Calculated properties

* a free-standing (010) film of 6 cation layers cut from polar orthorhombic (Pca21) Hf0.5Zr0.5O2, polar axis c, Hf and Zr in alternate planes, with 2 × (O replaced by 2 F) on each face per 27 Å² cell: r2SCAN+rVV10 (remark: not checked against measurements; it may have no barrier to the lower form; only metastable) percent change in the distance between cation planes 1 and 2 with respect to the bulk (counting inward from each surface and averaging the two) 9.1 %, percent change in the distance between cation planes 2 and 3 with respect to the bulk (counting inward from each surface and averaging the two) -1.7 %, percent change in the distance between cation planes 3 and 4 with respect to the bulk (counting inward from each surface and averaging the two) 2.4 %